Calculated properties

Compound	Symmetry	System	Method	Remark	Result	lab value
TaZn3	#123	-	LDA	doubtful	⟨v_F⟩ 6.601 10⁵ m/s	-
MgPb5SSe5	#10	-	PBEsol	without LO-TO splitting	highest Γ-point phonon frequency 206 cm⁻¹	-
SrCuSi	P-6m2	-	HISS+SOC	-	calculated band-gap energy 0.00 eV	-
Ag2Cu2TiSe4	#121	-	vdW-DF-C09	doubtful: it includes the strain energy of another functional's geometry	formation energy per atom -0.35 eV/atom	-
PdCu2Sn2	P-6m2	-	HSE03	-	calculated band-gap energy 0.00 eV	-
Sr3ZnO4	#65	-	rigid-ion Morse (force field)	doubtful: it relaxed to a cell whose proportions differ from the given one's by over 8%	shear modulus (VRH average) 34.69 GPa; E_VRH 89.82 GPa; Hill-averaged Poisson ratio 0.295; longitudinal sound velocity v_l (polycrystalline) 4.721 km s⁻¹; transverse sound velocity v_t of the polycrystalline aggregate 2.547 km s⁻¹; Debye temperature (elastic) 341.5 K	-
BaCuGa2	R-3m	-	r2SCAN	-	ρ 5.939 g/cm^3; mean NN distance 2.757 angstrom; length of lattice vector a 4.241 angstrom; length of lattice vector c 18.33 angstrom; mean distance between the copper site and the 6 closest atoms 2.527 angstrom	-
SrAg3Ga	I4mm	-	r2SCAN	-	mean atomic volume 22.7 Å^3/atom	-
Ti4VMo3C4	#160	-	r2SCAN+SOC	-	formation energy per atom -0.49 eV/atom	-
SrTiF6	#166	-2.25% isotropic strain within the (0001) plane	PBEsol	-	wavenumber of the lowest-lying optical phonon at the Brillouin zone centre (negative if imaginary) -57.47 cm⁻¹; relative permittivity ε_r (electronic contribution, averaged over directions) 2.723; n_∞ (orientational average) 1.650; n_e − n_o 0.038	-
CaAl2O4	#63	-	MACE-MPA-0 (machine-learned potential)	-	compression modulus 181 GPa	-
wurtzite InN	-	-1.6% strain applied along the [11-20] axis	r2SCAN	doubtful: the gap is so narrow that the bands may be crossed or inverted	calculated direct gap E_g,dir 0.018 eV	unstrained InN (P63mc): band gap 0.7 eV (300 K, direct)
Zr2Se	#194	+0.5% isotropic strain within the (11-20) plane	r2SCAN	without LO-TO splitting	highest Γ-point phonon frequency 239 cm⁻¹	-
Ba2Al3Ge	#187	-	PBEsol	without LO-TO splitting	highest Γ-point phonon frequency 345 cm⁻¹	-
InBiV2O8	#119	-	LDA+U	-	conduction-band effective mass 2.05 m₀	-
MgS	#119	in the MnS lattice	AM05	-	max. Γ phonon freq. (computed cell) 431.4 cm⁻¹	-